thermal ALD of Ni on Ni(111) from Ni(Me-amd)2, then N2H4, doses: 10 Pa for 2 s then 100 Pa for 10 s, with 5 s purges, Me-amd: N,N'-dimethylacetamidinate; a mean-field microkinetic model on optB88-vdW//rev-vdW-DF2 (worse than guessing on published processes) (remark: this model missed its lab check; the model has no sink for the precursor's carbon, so any that stays limits growth; saturation is unsure, as dense layers rebuild the surface; self-limited growth); net Ni atom uptake per ALD cycle at 400 °C 3.1 atoms/nm²